InGa2PSb2 (No. 8), (010) slab, slab thickness = 4.2 Å; LDA; electron affinity χ 3.8 eV
NaLi3S4 (No. 21); vdW-DF3-opt1; direction-averaged hole mass mh (harmonic mean) 0.748 m0
zircon-type HfSiO4, Ag_Si defect, sublattice concentration 1/6; vdW-DF-C09; net spin magnetization integrated over the cell 1 Bohr magnetons; maximum spin magnetic moment on a single atom 0.288 Bohr magnetons
ZrTaNbMoS8 (Pmm2); optB86b-vdW (remark: doubtful: a missing or small moment may come from starting with too little spin, or none); density of electronic states g(E) within roughly 0.4 eV on either side of the Fermi level 0.534 states/eV per atom; maximum spin magnetic moment on a single atom 0.000 Bohr magnetons
PdAgSn2, (11-20) thin film, ≈10 Å thick, Sn → Sb substitution at the outermost Sn sites; optB88-vdW; density of electronic states g(E) within roughly 0.2 eV on either side of the Fermi level 0.387 states/eV per atom
PbCd5S2Se4 (Cm), neutral Cd vacancy (site 2 of 5), 36-atom cell, from the pure elements; HSE06 (remark: doubtful: it includes the strain energy of another functional's geometry); formation energy 2.2 eV
AgZn2BO4 (I-42m); PBEsol; direction-averaged hole mass mh (harmonic mean) 1.420 m0; Voigt–Reuss–Hill shear modulus 45.25 GPa; modulus of elasticity (Hill average) 124.2 GPa; elastic stiffness constant C11 234.3 GPa; elastic stiffness constant C12 161.4 GPa
Be2SnSiP4 (No. 82), (100) slab, slab thickness = 10.5 Å; PBEsol; work function φ 4.9 eV
BaNi3Ga2 (No. 2), (001) slab, slab thickness = 13.9 Å; PBEsol; work function φ 3.2 eV
Y2GaSi2 (P4/mbm); r²SCAN; lattice constant a 6.970 Å; length of lattice vector c 4.235 Å
Cs2NaLi3As2 (No. 6), Na_As⁰ defect (next to 4 Li and 2 Na), 32-atom simulation cell; LAK; net spin magnetization integrated over the cell 2 Bohr magnetons; maximum spin magnetic moment on a single atom 0.033 Bohr magnetons
As (P-3m1), sheet, 4 layers; HSE06+D3(BJ); calculated electronic band gap 0.6 eV [lab value: bulk As (grey amorphous): band gap = 1.2 eV (300 K)]
Rb2VF2Cl4 (C2/m), (110) surface, 5.6 Å film; r²SCAN; magnetic moment per atom 0.1 Bohr magnetons per atom
Zr3ZnO (Cmcm); PBEsol; formation enthalpy -1.3 eV per atom
CoPdNi2 (No. 160), (11-20) slab, slab thickness = 3.8 Å; HSE06 (remark: doubtful: the run may have ended in a false, metastable or unconverged electronic or spin state); density of electronic states g(E) within roughly 0.2 eV on either side of the Fermi level 0.244 states/eV per atom; spin polarization P close to the Fermi level 11.28 %; maximum spin magnetic moment on a single atom 2.271 Bohr magnetons
CoNi3 (No. 166); PBEsol; density of electronic states g(E) within roughly 0.2 eV on either side of the Fermi level 1.222 states/eV per atom; average vF 2.957 10⁵ m/s; spin polarization P close to the Fermi level -72.86 %; maximum spin magnetic moment on a single atom 1.688 Bohr magnetons [lab value: CoNi3 (Fm-3m): ordered moment = 1.9 μB (for Co, neutron diffraction)]
Cd2Zn2Se3Te (No. 6), Cd_Te⁰ defect (next to 1 Cd and 3 Zn), 32-atom host supercell, chemical potentials taken from the elemental phases; PBEsol; formation energy 2.9 eV
Hf2TaS5Te (No. 8); HSE06+D3(BJ); calculated electronic band gap 0.0 eV
Ta2NbWC2 (No. 156), (11-20) slab, slab thickness = 7.7 Å; PBEsol; density of electronic states g(E) within roughly 0.2 eV on either side of the Fermi level 0.706 states/eV per atom
MgAcReO6 (No. 149); SevenNet-0 (machine-learned potential); formation enthalpy -2.4 eV per atom
ScNi8P2 (No. 12); PBEsol; incompressibility 203 GPa
stannite Cu2HgSnTe4, W_Sn defect, sublattice concentration 1/4; HSE06 (remark: doubtful); net spin magnetization integrated over the cell 0.251 Bohr magnetons; maximum spin magnetic moment on a single atom 0.396 Bohr magnetons
Pt7Ag6 (No. 166), (10-11) slab, slab thickness = 9.0 Å; r²SCAN; mean nearest-neighbour (NN) spacing 2.694 Å; film thickness (nucleus to nucleus) 8.092 Å; closest atom–atom distance 2.596 Å
Ba3IrC3N3 (No. 176); r2SCAN+rVV10; calculated largest gap near EF 0.605 eV; calculated energy of the lowest unoccupied state relative to the highest occupied state 0.605 eV
spinel ZnGa2O4, Ir_Zn defect, sublattice concentration 1/4; PBEsol; net spin magnetization integrated over the cell 2.97 Bohr magnetons; maximum spin magnetic moment on a single atom 1.643 Bohr magnetons
CaY2SnO6 (No. 146), In_Ca defect, sublattice concentration 1/4; r²SCAN; lattice constant a 5.686 Å; length of lattice vector c 14.92 Å; mean distance between the dopant and its 6 nearest neighbours 2.311 Å; change in average atomic volume 0.297 %
Ti2ZnAl3, (100) thin film, ca. 8 Å thick, in the ordered crystal's own setting, outermost Al sites occupied by In; HSE06; calculated electronic band gap 0.0 eV
Ba6PtAs2 (No. 12), (010) slab, slab thickness = 4.6 Å; HSE06; calculated minimum direct band gap 0.253 eV
Si5C3 (P3m1), neutral Li interstitial, 32-atom cell; TASK; density of electronic states g(E) within roughly 0.4 eV on either side of the Fermi level 0.105 states/eV per atom
Y3Sc2InN6 (C2/m), (100) surface, 5.0 Å film; r²SCAN; surface energy σ 2.9 J/m^2
Ni5Cu3In4 (No. 10), Al_In defect (next to 3 Cu and 7 Ni), sublattice concentration 1/8; PBEsol; density of electronic states g(E) within roughly 0.4 eV on either side of the Fermi level 0.514 states/eV per atom
CdIn4P4S (No. 160), Ge_In defect (site 4 of 4), sublattice concentration 1/16; HSE06 (remark: doubtful); calculated largest gap near EF 0.774 eV; net spin magnetization integrated over the cell 0.250 Bohr magnetons; maximum spin magnetic moment on a single atom 0.037 Bohr magnetons